Simulation summary

Compound	Space group	Case	Method	Remark	Result
CaYAuAg	F-43m	(110) slab, 7.6 Å film	PBEsol	doubtful	density of states within about 0.2 eV of the Fermi energy 0.758 states/eV per atom
Ni3PdPt4Sn4	Cm	-	PET-OMat-S (machine-learned potential)	doubtful: a label or description may not fit the structure that was computed	excess enthalpy over a mechanical mixture of P21/m PdPtSn and P21/m NiPtSn 23.30 meV per atom
AgS2	Cc	neutral Ag vacancy (site 2 of 2), 36-atom cell	HSE06	-	calculated maximum gap around the Fermi energy 2.643 eV; calculated energy gap between occupied and unoccupied states 0.000 eV
In4Se3S	P-3m1	neutral missing Se atom (site 2 of 3), 48-atom cell	r²SCAN+D3(BJ)	-	mean radial displacement of the defect's first coordination shell (positive outward) -0.391 angstrom; largest atomic shift in the host crystal 0.392 angstrom
Tl2LaInO4	P2/m	-	HSE06	-	atomic volume 17 Å^3/atom
GaAl5N6	P3m1	C atom occupying a N lattice site (site 5 of 6), 5.56% C	HSE06	-	calculated maximum gap around the Fermi energy 3.894 eV; calculated energy gap between occupied and unoccupied states 0.000 eV; total spin magnetic moment of the cell 1 μ_B; highest spin magnetic moment among all atomic sites 0.312 μ_B
RuAl2	I4/mmm	V substituting for Al, 1 in 18	BEEF-vdW	doubtful: the moment doesn't fit the electron count, so bands are partly filled on this k-mesh	total spin magnetic moment of the cell 2.296 μ_B; highest spin magnetic moment among all atomic sites 1.419 μ_B
Ir2AuSi2	I4/mmm	-	PET-OMAD-S (machine-learned potential)	without LO-TO splitting	top zone-centre optical mode 473 1/cm
Ca2GaGeAs	P21/m	(010) slab, 4.1 Å film	r2SCAN	-	electron affinity χ 2.1 eV
PdNiCu	I4mm	(110) slab, 5.6 Å film	r2SCAN	-	surface formation energy 1.8 J/m^2
Ni2InSn2	Pmmn	(100) slab, 8.8 Å film	r2SCAN	-	density of states within about 0.2 eV of the Fermi energy 0.433 states/eV per atom
Rb2CuVS4	Fddd	(010) slab, 9.9 Å film	PBEsol	-	electron affinity χ 4.0 eV
Ag2GeSiTe4	Fmm2	-	optPBE-vdW	-	density of states within about 0.4 eV of the Fermi energy 0.135 states/eV per atom
PbCd4Te5	Imm2	(100) surface, 6.9 Å film	HSE06	-	surface formation energy 0.2 J/m^2
NbMoCu2Al8	P312	neutral Cu vacancy (next to 9 Al and 3 Mo), 36-atom cell	PBEsol	-	density of states within about 0.4 eV of the Fermi energy 0.617 states/eV per atom
In8PAs6Sb	Pmm2	neutral interstitial F atom, 32-atom cell, from the pure elements	PET-MAD-S 1.6+D3(BJ) (machine-learned potential)	-	formation energy -2.5 eV